First-principles data

[HSE06] MoSnSSe₃, 2D form (remark: doubtful: this k-mesh is coarse for a metal): electron work function = 5.40 eV
[r²SCAN] NbSe₂, 2D form, uniaxial strain of +0.5% in the sheet plane, transverse to the shortest primitive vector: electron work function = 5.68 eV
[HSEsol] TiSe₂, 2D form (remark: doubtful: this k-mesh is coarse for a metal): electron work function = 5.24 eV
[PBE] GeBiGaTe4, sheet, on the lattice of GeBiSbTe4 (remark: doubtful): electron work function = 5.09 eV